Calculated properties

YCoMn [Pmma] / PBEsol / incompressibility: 129 GPa
PtSe2O8 [C2/m], cell parameters taken from PtS2O8 / rev-vdW-DF2 / incompressibility: 35 GPa
Ti2Mg5 [R-3m] / EAM (force field) / incompressibility: 52 GPa
WMoAs2Br2 [P3m1] / PET-MAD-S 1.6+D3(BJ) (machine-learned potential) / incompressibility: 52 GPa
Hf3Fe2Ni [I4/mmm], ordered I4/mmm structure with 67% unlike-atom pairs / PET-OMat-S (machine-learned potential) / incompressibility: 156 GPa
Cd3Zn4Te7 [Cm] / SevenNet-l3i5 (machine-learned potential) / incompressibility: 40 GPa
Ga5Al2As4Sb3 [R3m] / PET-OMAD-S (machine-learned potential) / incompressibility: 56 GPa
SnMoSSe3 [Pm] / rVV10 / incompressibility: 36 GPa
Pt16BiAs [C2/m] / PBEsol / incompressibility: 247 GPa
In5BP3Sb3 [P3m1] / r2SCAN / incompressibility: 58 GPa
K2Cd [P6/mmm] / LDA / incompressibility: 9 GPa
ZrTa2Ti3Ge2Si [Amm2] / MACE-MPA-0 (machine-learned potential) / incompressibility: 171 GPa
Sr4Rh2Au2CN [I4/mmm] / PBEsol / incompressibility: 73 GPa
Au3Cu [Pmmn] / EAM (force field) / incompressibility: 153 GPa
NbTa4Mo [C2/m], cell parameters taken from NbW4Mo / PBEsol / incompressibility: 285 GPa
ScPt2Cd [P4/mmm] / MACE-MPA-0 (machine-learned potential) / incompressibility: 136 GPa
ScCu3P2 [P-3m1] / HSE06 / incompressibility: 119 GPa
YNiAlGa [Cmc21] / PET-OMat-S (machine-learned potential) / incompressibility: 89 GPa
Fe7Pb [I4/mmm] / MACE-MPA-0 (machine-learned potential) / incompressibility: 152 GPa
Ce2Rh3Al [R-3m] / MACE-MPA-0 (machine-learned potential) / incompressibility: 124 GPa
Rb2PdNiH6 [P-3m1] / MACE-MPA-0 (machine-learned potential) / incompressibility: 28 GPa
In2Ga3Al2N7 [R3m] / PET-OMat-S (machine-learned potential) / incompressibility: 153 GPa
Sc3Ni2Cd [P4/mmm] / PBEsol / incompressibility: 97 GPa
KBaSb [P-62m] / N12 / incompressibility: 21 GPa
CaCrCoC2 [I-4m2] / r2SCAN / incompressibility: 112 GPa
Cr2Pd2AgAu3 [Fmmm] / MACE-MPA-0 (machine-learned potential) / incompressibility: 133 GPa
Cs3Ag3As2 [R-3m] / MACE-MPA-0 (machine-learned potential) / incompressibility: 20 GPa
PtAg15 [P-6m2] / PET-OMAD-S (machine-learned potential) / incompressibility: 122 GPa
IrCoSi [P4/nmm] / SevenNet-l3i5 (machine-learned potential) / incompressibility: 292 GPa
Sr4Cd3Ga [Pmm2] / r2SCAN / incompressibility: 27 GPa
VAu3 [Pm-3m] / HSE06 / incompressibility: 130 GPa
TiRhCo2 [P4/mmm] / SevenNet-l3i5 (machine-learned potential) / incompressibility: 182 GPa